Simulation summary

formula & case & method & remark & +1/0 trap level above the valence band edge of 4H-SiC [eV] & 0/-1 trap level above the valence band edge of 4H-SiC [eV] \\
\hline
near-interface Si dangling bond backed by three C, SiO$_2$ on the polar faces of 4H-SiC, model 3 & interface 1 (SiO$_2$ on the silicon face, (0001), of 4H-SiC), 0.7 Å into the 4H-SiC & HSE06 hybrid DFT & one site in one model; this method failed its lab check & 1.54 & 2.84 \\